{"compound": "gas-phase DEA reaction e⁻ + WCl → W + Cl⁻", "method": "B2GP-PLYP-D3(BJ)//ωB97X-D3(BJ)", "remark": "not checked against measurements; a ground state's spin is unsure", "thermochemical threshold at 0 K [eV]": 0.82}
{"compound": "H₂* + F* → HF* + H* step on the Al/Rh-terminated (110) facet of RhAl", "method": "harmonic transition-state theory on r²SCAN+rVV10//rev-vdW-DF2", "remark": "the same calculation in rev-vdW-DF2 missed its lab check on barriers", "log₁₀(k1/s⁻¹), forward step, per site with θ = 1 for each adsorbed reactant, T = 200 °C": 4.5, "log₁₀(k1/s⁻¹), forward step, per site with θ = 1 for each adsorbed reactant, T = 300 °C": 6.0, "log₁₀(k1/s⁻¹), forward step, per site with θ = 1 for each adsorbed reactant, T = 400 °C": 7.0, "log10 of the reverse rate constant in s⁻¹ at 300 °C, per site at unit coverages": 12.0}
{"compound": "wurtzite ZnO", "system": "Se_{O} defect, charge +1, spin 1/2, about C1 symmetry, nucleus: Zn with 3 O at 1.93 to 1.95 Å and 1 Se at 2.39 Å, 2.39 Å from the atom with the most spin", "method": "PBEsol on HSE06 geometries", "remark": "the isotropic part lacks core polarization", "isotropic hyperfine coupling constant of ⁶⁷Zn [MHz]": -7.54, "⁶⁷Zn dipolar hyperfine coupling T (A∥ = a_iso + 2T) [MHz]": 2.67}
{"compound": "Si₃N₄/Al₀.₂₅Ga₀.₇₅N structure with polar interfaces", "system": "N atom (bonded to 1 N at 1.61 Å and 3 Si at 1.74 to 1.99 Å; 1.6 Å from the defect's centre; 4.7 Å into the amorphous Si3N4 from the interface at the metal face (0001) of Al0.25Ga0.75N) at an N dangling bond (backed by two Si) (charge +1; 3.5 Å into the amorphous Si3N4 from the interface at the metal face (0001) of Al0.25Ga0.75N) in a stack", "method": "r²SCAN ΔSCF on HSE06 geometries", "remark": "atoms' shifts narrowly missed their lab check; one small model of the interface", "N 1s chemical shift relative to the same atom in the absence of the defect [eV]": 2.73}
{"compound": "clean Rh(111)", "system": "Si atom (in ISi; bonded to I, and to 3 Rh of the surface) of reacted SiI4 (split into ISi (on Rh) and 3 × I (on Rh)), adsorbed at an areal density of 1.01/nm²", "method": "r²SCAN+rVV10", "remark": "other products may be lower", "Si–I bond length [Å]": 2.45, "d(Si–Rh_surf) [Å]": 2.27, "height above the topmost non-hydrogen atom of the adsorbate-free surface [Å]": 1.7}
{"compound": "amorphous HfO2 with 6.7 OH per nm²", "system": "HfI4 adsorbed on a full inhibitor layer of ethanol (bound by EtOH + OH* → C2H5O* + H2O; 5.9 per nm²), less one molecule per cell,, 1.19 nm² cell", "method": "optB88-vdW//r²SCAN+rVV10", "remark": "not checked against measurements; one patch of a glass that a learned potential made", "adsorption energy for molecular (undissociated) adsorption, negative if favorable [eV]": -0.99}
{"compound": "Li-Mg-Pd-Sn compound LiMgPdSn", "space_group": "F-43m, cubic", "system": "r2SCAN-relaxed structure", "method": "r²SCAN+SOC", "areal ballistic conductance for transport normal to the (001) plane [×10¹⁵ S/m²]": 0.604, "areal ballistic conductance for transport normal to the (110) plane [×10¹⁵ S/m²]": 0.606, "areal ballistic conductance for transport normal to the (111) plane [×10¹⁵ S/m²]": 0.635}
{"compound": "Co-doped tetragonal (P42/nmc) Hf₀.₅Zr₀.₅O₂ with Co on 9.38% of cation sites and compensating vacancies on 4.69% of O sites", "system": "zero external stress, random alloy modelled by one Zr₁₅Hf₁₄Co₃O₆₁ SQS", "method": "DFT-HSE06", "remark": "not checked against measurements; the tetragonal cell is distorted, and is tetragonal only on average", "direction-averaged optical permittivity": 4.48}
{"compound": "gas-phase reaction Ru(PF3)5 → Ru(PF3)4 + PF3", "method": "ωB97M(2)//PBE0-D3(BJ)", "remark": "this method missed its lab check", "bond-breaking enthalpy at 298 K [kJ mol⁻¹]": 190.5}
{"compound": "Si₂ON₂", "space_group": "Cmc2₁, orthorhombic", "system": "Mnᵢ defect", "method": "r²SCAN with HSE06 band edges", "remark": "a lower state may be missing; less sure for a partly filled d or f shell; a charge may not be stable; the host's gap may be too narrow", "(2-/-) thermodynamic transition level above the valence band edge [eV]": 6.02, "(2-/-) thermodynamic transition level below the conduction band edge [eV]": 0.60}
{"compound": "vacancy-compensated Ba-doped Pca2₁ HfO₂, Ba on 3.12% of cation sites and vacancies on 1.56% of O sites", "system": "ε = 0% (biaxial), (001) film, Hf₃₁BaO₆₃ SQS supercell, uniform P reversal, oxygen moving across the cation planes via a Pbcm structure", "method": "DFT-r2SCAN", "remark": "not checked against measurements", "polarization reversal barrier [meV per formula unit]": 172.1, "energy of the polarization-reversed state with respect to the starting state, for a fixed dopant arrangement [meV per formula unit]": -0.1, "half the switched polarization along c [μC/cm2]": 66.3}
{"compound": "pseudomorphic Al0.25Ga0.75N on GaN(0001)", "system": "Ga atom (bonded to 1 H at 1.83 Å and 4 N at 1.97 to 2.03 Å; bonded to the added H; 6.1 Å into the GaN from the interface at the Ga face (0001) of GaN) at interstitial H (charge -1; 5.5 Å into the GaN from the interface at the Ga face (0001) of GaN) in a stack", "method": "HSE06 ΔSCF", "remark": "atoms' shifts narrowly missed their lab check; one small model of the interface; the alloy is an ordered stand-in", "Ga 2p chemical shift relative to the same atom in the absence of the defect [eV]": -0.70}